Calculated properties

| Crystal | Space group | Case | Theory | Remark | Result |
|---|---|---|---|---|---|
| Sc2C | P-3m1 | (11-20) surface, 11.5 Å film | SOGGA | - | DOS within ~0.2 eV of E<sub>F</sub> 0.861 states/eV per atom |
| BaFe<sub>2</sub>Se<sub>4</sub> | #87 | (101) slab, 12.9 Å film | TASK | not the ground state; doubtful | workfunction 4.84 eV |
| W<sub>2</sub>S<sub>2</sub>SeTe | #8 | two-dimensional crystal, 1 layer | HSE06+D3 | - | cleaving energy 0.32 J/m² |
| SrCa<sub>2</sub>P<sub>2</sub> | #164 | - | LDA | - | volume 26.8 A^3/atom |
| Ba<sub>4</sub>LaSn<sub>3</sub>O<sub>12</sub> | #229 | Ge<sub>Sn</sub>, 1 in 6 | r²SCAN+SOC | - | DOS within ~0.4 eV of E<sub>F</sub> 0.582 states/eV per atom |
| Hf<sub>5</sub>Al<sub>2</sub>N<sub>3</sub> | #166 | Va<sub>N</sub><sup>0</sup> (site 1 of 2), 40-atom cell | r²SCAN | - | mean radial displacement of the defect's first coordination shell (positive outward) 0.048 Å; maximum host-atom displacement Δr<sub>max</sub> 0.048 Å |
| CoAuCu<sub>4</sub>Sn<sub>6</sub> | #164 | (10-10) slab, 10.6 Å film | HSE06 | - | workfunction 4.31 eV |
| YNi<sub>2</sub>Cu<sub>4</sub> | - | (101) surface slab, about 8 Å thick (on the ordered crystal's own axes), with Ag for the outermost Cu | MS-PBEl | - | workfunction 4.42 eV |